DFT results

- ordered Mg0.2Zn0.8Sc in P4/mmm, (110)-oriented surface, 9.3 Å film: BEEF-vdW density of states within about 0.2 eV of the Fermi level 1.306 states/eV per atom